DFT-HSE06 run on MgYIr2In2 in P-3m1 finished: formation energy per atom = -0.5 eV/atom
MACE-MPA-0 (machine-learned potential) run on MoTaNbAl9 in Fmm2 (remark: without LO-TO splitting) finished: highest Γ-point phonon frequency = 370 1/cm
DFT-PBEsol run on ordered Mg0.5Zn0.5O in P-3m1, under uniaxial strain of +0.5% in the [0001] direction finished: atomic volume = 10 Å³/atom
PBEsol+D3 run on Ga7PSb6 in I-4m2 (remark: doubtful: it includes the strain energy of another functional's geometry) finished: formation energy per atom = -0.1 eV/atom
DFT-r2SCAN run on YScCu2Ga2 in P-3m1, 6 GPa finished: (V − V_0)/V_0 = -5.518 %
DFT-PBEsol run on W2RuCu in Cmmm, lattice parameters set to W2RuPt values finished: ρ(300 K) = 18 μΩ·cm
TASK run on SrNa2SiTe4 in I222, lattice parameters set to SrAg2SiTe4 values finished: calculated E_g = 1.9 eV
DFT-PBEsol run on Pt3Al in Pm-3m, -1.2% biaxial strain in the (001) plane finished: electronic density of states near the Fermi level (within about 0.2 eV) = 0.644 states/eV per atom, ⟨v_F⟩ = 3.913 10⁵ m/s, E_strain = 4.910 meV/atom, mean biaxial stress (tension positive) = -4.681 GPa